DFT results

Task: estimate the r²SCAN+rVV10 result for the reaction La-O + CH3OH → La-OCH3 + H-O of one molecule with one La-O bond in non-crystalline LaAlO3 (single 2.79 Å bond chosen for low ETS, 6 O around the attacked La and 4 La around the leaving O, whose other bonds make 87°, 127° and 130° with this one) (remark: this method missed its lab check on reaction energies; a learned potential made the glass; other bonds change too; the search is unsure in glasses with a metal; the molecule falls apart with no barrier; the attacked bond doesn't fully break).
Answer: overall reaction energy from the free gas molecule and guest-free glass to the product (negative if downhill) -1.08 eV

Task: estimate the rev-vdW-DF2 result for the reaction H2* + Cl* → HCl* + H* on Al-terminated D023-ZrAl3(110) (remark: not checked against measurements).
Answer: surface reaction energy ΔE, each adsorbate in its own cell 1.34 eV